a free-standing (100) film of 6 cation layers cut from polar orthorhombic (Pca21) ZrO2, polar axis c, 1×2 cell, bare, doped with 2 Al for Zr and 1 O vacancy per 51 Å² cell, dopants in the middle layers
functional: r2SCAN+rVV10
remark: not checked against measurements; includes the doped film's leaving its phase
avg. effective CN of Al: 4.0
average length of the bonds formed by aluminum: 1.784 Å
⟨q_Bader⟩ of Al: 2.49 e
min. Al–Al pair distance: 3.31 Å
shortest Al–V_O distance: 2.12 Å
mean per-bond change in bond vector at large distances from the dopants: 0.37 Å

freestanding (-111)-oriented monoclinic HfO2 (P21/c) thin film with a thickness of 6 cation layers, bare, doped with 1 Al for Hf and 1 interstitial H per 44 Å² cell, dopants in the second cation layer
functional: r2SCAN+rVV10
remark: not checked against measurements
avg. effective CN of Al: 5.4
average length of the bonds formed by aluminum: 1.931 Å
⟨q_Bader⟩ of Al: 2.52 e
shortest Al–H distance: 2.26 Å
mean per-bond change in bond vector at large distances from the dopants: 0.01 Å